Simulation summary

* gas-phase dissociative ionization e⁻ + AuMe(CO) → Au(CO) + CH3⁺ + 2 e⁻: CCSD(T)//ωB97X-D3(BJ) (remark: not checked against measurements) thermochemical threshold energy at 0 K 13.29 eV
* methylated amorphous SiO2 with 2.8 Si-CH3/nm² and 1.4 OH/nm² (model of SiOCH), reaction O-H* + AlHMe2 → O-AlMe2* + H2 (AlHMe2 = hydridodimethylaluminium), A = 1.45 nm² per cell: r2SCAN+rVV10 (remark: one patch of a glass that a learned potential made; the slab may have a lower form) length of the new Al-O bond in the product 1.71 Å